Simulation summary

crystal	symmetry	system	method	density of electronic states g(E) within roughly 0.4 eV on either side of the Fermi level [states/eV per atom]
fluorite-type PtSn2	Fm-3m	W substituting for Pt, 1 in 8	HSE06	0.335